Calculated properties

compound; case; functional; remark; result
bare copper(111); "reaction Hf(NMe2)4 → C8H23HfN4* + H* (by C-H scission; Hf(NMe2)4 = tetrakis(dimethylamido)hafnium) at a full inhibitor layer of 1,3-diisopropylimidazol-2-ylidene (bound by IiPr → IiPr*; 1.3 per nm²), less one molecule per cell,, A = 1.48 nm² per cell"; optB88-vdW//r2SCAN+rVV10; "not checked against measurements; an unconfirmed saddle"; "ΔE‡ relative to the separated reactants -0.58 eV; reaction barrier from the adsorbed state 0.77 eV"
bare TiN(100); "reaction [C6H6N]* + ZrCp(NMe2)3 → NMe2* + [C6H6N]Zr(C5H5)(NMe2)2 (ZrCp(NMe2)3 = (cyclopentadienyl)tris(dimethylamido)zirconium) at a full inhibitor layer of aniline (bound by aniline → C6H6N* + ½ H2; 4.5 per nm²), 1.78 nm² cell"; r2SCAN+rVV10; "not checked against measurements; from a constrained structure, not a true saddle"; ΔE‡ relative to the separated reactants 4.82 eV
a-SiO₂ with an OH site density of 4.1 sites/nm²; "reaction O-[C6H15Si]* + Ru(EtCp)2 → O-Ru(EtCp)* + [C6H15Si]EtCp (Ru(EtCp)2 = bis(ethylcyclopentadienyl)ruthenium) at a full inhibitor layer of (tert-butyl)(dimethylamino)dimethylsilane (bound by SiMe2(tBu)(NMe2) + H* → SiC6H15* + C2H7N; 2.1 per nm²), A = 1.45 nm² per cell"; optB88-vdW//r2SCAN+rVV10; "not checked against measurements; from a constrained structure, not a true saddle; one patch of a glass that a learned potential made; the slab has a lower form"; "ΔE‡ relative to the separated reactants 5.01 eV; reaction barrier from the adsorbed state 6.15 eV"
a-HfO₂ with an OH site density of 6.7 sites/nm²; "reaction O-H* + HfCl4 → O-HfCl3* + HCl at a full inhibitor layer of octylphosphonic acid (bound by OctPO3H2 + OH* → PC8H17O3* + H* + H2O; 5.0 per nm²), A = 1.19 nm² per cell"; rev-vdW-DF2//r2SCAN+rVV10; "not checked against measurements; a surface atom is drawn up, over an unknown barrier; from a constrained structure, not a true saddle; one patch of a glass that a learned potential made; the reference layer relaxed to a lower form"; "ΔE‡ relative to the separated reactants 5.35 eV; reaction barrier from the adsorbed state 5.67 eV; transition-state destabilization by the inhibitor (positive if raised), inhibited minus uninhibited surface at their respective best sites 6.66 eV"
bare molybdenum(110); "reaction ZnEt2 → C4H9Zn* + H* (by C-H scission; ZnEt2 = diethylzinc) at a full inhibitor layer of butanethiol (bound by BuSH → C4H9S* + ½ H2; 5.9 per nm²), A = 1.54 nm² per cell"; optB88-vdW//r2SCAN+rVV10; "not checked against measurements; the inhibitors move aside, over an unknown barrier; the top may be a constrained point on the way into the layer"; "ΔE‡ relative to the separated reactants 1.90 eV; transition-state destabilization by the inhibitor (positive if raised), inhibited minus uninhibited surface at their respective best sites 3.30 eV"
bare ruthenium(0001); "reaction Hf(NMe2)4 → Hf(NMe2)3* + NMe2* (Hf(NMe2)4 = tetrakis(dimethylamido)hafnium) at a full inhibitor layer of CF3C2H4SH (bound by CF3C2H4SH → C3H4SF3* + ½ H2; 5.7 per nm²), A = 1.57 nm² per cell"; r2SCAN+rVV10; "not checked against measurements; a surface atom is drawn up, over an unknown barrier; from a constrained structure, not a true saddle; the inhibitors move aside, over an unknown barrier"; "ΔE‡ relative to the separated reactants 6.59 eV; reaction barrier from the adsorbed state 7.12 eV; transition-state destabilization by the inhibitor (positive if raised), inhibited minus uninhibited surface at their respective best sites 9.78 eV"
bare tungsten(110); "reaction MoOF4 → MoOF3* + F* at a full inhibitor layer of butanethiol (bound by BuSH → C4H9S* + ½ H2; 6.1 per nm²), A = 1.48 nm² per cell"; rev-vdW-DF2//r2SCAN+rVV10; "not checked against measurements; the top may be a constrained point on the way into the layer"; "ΔE‡ relative to the separated reactants 1.00 eV; transition-state destabilization by the inhibitor (positive if raised), inhibited minus uninhibited surface at their respective best sites 4.49 eV"
Cl-terminated Si(100)-(2×1), one Cl per surface dimer atom; reaction Cl* + Hf(NEtMe)4 → NEtMe* + HfCl(NEtMe)3 (Hf(NEtMe)4 = tetrakis(ethylmethylamido)hafnium), A = 1.18 nm² per cell; optB88-vdW//r2SCAN+rVV10; "r2SCAN+rVV10 missed its lab check on barriers; a lower path may exist"; ΔE‡ relative to the separated reactants 0.26 eV
OH-covered Cu₂O(100) (5.6 bridging OH per nm²), a model for native Cu oxide; "reaction Ru(EtCp)2 → C14H17Ru* + H* (by C-H scission, and then H2O leaves to the gas; Ru(EtCp)2 = bis(ethylcyclopentadienyl)ruthenium) at a full inhibitor layer of 3-hexyne (bound by hexyne + H* → C6H11*; 2.8 per nm²), A = 1.43 nm² per cell"; HSE06-D3(BJ)//r2SCAN+rVV10; "not checked against measurements; from a constrained structure, not a true saddle; the highest top is that of the by-product's leaving"; "ΔE‡ relative to the separated reactants 1.98 eV; reaction barrier from the adsorbed state 2.73 eV; energy of an earlier top, at which the bonds change (relative to the separated reactants) 1.52 eV"
a-Al₂O₃ with an OH site density of 7.2 sites/nm²; reaction Ru(acac)3 → Ru(acac)2* + acac* (Ru(acac)3 = tris(acetylacetonato)ruthenium), A = 2.22 nm² per cell; optB88-vdW//r2SCAN+rVV10; "r2SCAN+rVV10 missed its lab check on barriers; one patch of a glass that a learned potential made; the slab has a lower form"; "ΔE‡ relative to the separated reactants 0.28 eV; largest step barrier relative to a minimum on the path 2.04 eV"